DFT results

1. reduced-density amorphous InGaZnO4 (ρ = 5.24 g cm⁻³), Zn atom (bonded to 4 O at 1.93 to 2.02 Å) (the lower in coupling of 2 such), defect-free, melt-quenched sample 8: r²SCAN (remark: such values missed their lab check; a learned potential made the glass) quadrupole coupling C_Q of ⁶⁷Zn -22.3 MHz, field-gradient asymmetry η 0.86
2. tetragonal KNbO3(001) film (space group P4mm) between two short-circuited VO2-terminated SrVO3(001) electrodes, 17 cation planes thick, ending in KO, cubic perovskite SrVO3 strained to fit the film, abrupt single-domain model, planes counted from the interface that the polarization points away from: r2SCAN+rVV10 (remark: not checked against measurements) mean cation Bader charge in cation plane 7 0.83 e, mean cation Bader charge in cation plane 8 2.85 e, mean cation Bader charge in cation plane 9 0.83 e, mean cation Bader charge in cation plane 10 2.85 e, mean cation Bader charge in cation plane 11 0.83 e, mean cation Bader charge in cation plane 12 2.85 e